Simulation summary

r2SCAN+rVV10 run on monoclinic C₁₄H₂₄N₂NiO₁₅P₄ in C2/c, #15, (001) biaxial strain, ε = +1% finished: longest N bond length in the first coordination shell = 1.348 Å
DFT (PBEsol) run on orthorhombic Co1 Fe2 Mn1 Ni1 in Fmm2, #42, ε_[010] = -1%, uniaxial finished: average volume per atom = 10.7 Å³ per atom